First-principles data

At the PBE level, a (100)-oriented tetragonal BaNiS2 surface [P4/nmm] (8.7 Å thick film) shows a density of states within about 0.2 eV of the Fermi energy of 0.681 states/eV per atom.